Simulation summary

crystal; case; functional; remark; distance from W to its nearest neighbor [Å]
one W interstitial in carbon-doped oxide (SiCOH) with a methyl-to-Si ratio of 1/3; total cell charge +2, mean over cells of the lowest-energy site; r2SCAN meta-GGA; "this method missed its lab check; the glass is a bond-switching model"; 1.66
an extra W atom in amorphous Al3O3N; charge +2, mean over cells' lowest sites; r2SCAN meta-GGA; "this method missed its lab check; a learned potential made the glass"; 1.91
W interstitial in a-Si3N4; total cell charge +2, mean over cells of the lowest-energy site; r2SCAN meta-GGA; "this method missed its lab check; a learned potential made the glass; the guest binds to a flaw of the glass in some cells"; 1.97